DFT results

Crystal; Space group; System; Functional; Remark; Result
Bi1 Ir1 O8 Sc2; Cmmm; neutral Bi antisite on the Sc site, 24 atoms/cell; r²SCAN; "not the ground state; doubtful: the moment doesn't fit the electron count, so bands are partly filled on this k-mesh"; "calculated widest gap in the density of states around E_F 0.562 eV; calculated energy gap between occupied and unoccupied states 0.000 eV"
Ag1 Pd5 Zn4; P4/mmm; neutral Zn-site vacancy (site 2 of 2), 40 atoms/cell; vdW-DF2; -; electronic density of states near the Fermi level (within about 0.4 eV) 0.266 states/eV per atom
Hf3Zr2C3N2; Cm; B substituting for C (site 3 of 3), 1 in 9; PBEsol; -; electronic density of states near the Fermi level (within about 0.4 eV) 0.219 states/eV per atom
Mo1 Nb1 S2 Se2; Pm; neutral S-site vacancy (site 3 of 4), 24 atoms/cell; r²SCAN+rVV10; -; electronic density of states near the Fermi level (within about 0.4 eV) 0.481 states/eV per atom
B1 Mg1 Pt1 Rh2; P4/mmm; neutral Rh-site vacancy, 30-atom supercell, referenced to the pure elements; optB88-vdW; doubtful: it includes the strain energy of another functional's geometry; E_f 0.49 eV
Mg6 S1 Se5; C2/m; -; PET-OMat-S (machine-learned potential); -; "VRH shear modulus G 42.55 GPa; Young's modulus (Voigt–Reuss–Hill average) 104.7 GPa; ν_VRH 0.230; v_L (polycrystal) 5.585 km s⁻¹; polycrystalline transverse sound velocity 3.308 km s⁻¹; θ_D from elastic constants 399.3 K"
B3 Ga1 N3 P1(11-20) surface; P3m1; t_film = 4.3 Å; r²SCAN; -; surface energy 0.74 J/m^2
ZrIr2; I41/amd; -; PBEsol; -; electronic density of states near the Fermi level (within about 0.4 eV) 0.609 states/eV per atom
Ag2 Al1(100) surface; P4/nmm; t_film = 10.0 Å; PET-OMAD-S (machine-learned potential); -; surface energy 1.18 J/m^2
Bi1 N2 S1 Ti4(11-20) surface; P-6m2; t_film = 4.8 Å; r²SCAN+SOC; -; vacuum work function 3.78 eV
Al2 Ga1 In1 P4; Amm2; -; r²SCAN; -; "unit-cell parameter a 3.945 Å; unit-cell edge length b 7.902 Å; length of lattice vector c 11.14 Å"
Mo14 Nb1 W1; P4/mmm; neutral interstitial H atom, 32-atom supercell, referenced to the pure elements; PBEsol; -; E_f 0.45 eV
Bi2 Cu1 K1 S4; P2_1; -; HSE06; -; "calculated widest gap in the density of states around E_F 1.583 eV; calculated energy gap between occupied and unoccupied states 1.583 eV"
Ag7 Au1 Cu1; P312; -; r²SCAN+D4; -; calculated band gap E_g 0.00 eV
Al2 As1 Ga1 Sb2; Cm; neutral Sb antisite on the Al site (next to 1 As and 3 Sb), 36-atom supercell, referenced to the pure elements; PBEsol; -; E_f 1.93 eV
Ag4 Cu1 Sc1; R3m; -; MS-PBEl; doubtful: it includes the strain energy of another functional's geometry; formation energy from the elements -0.12 eV atom⁻¹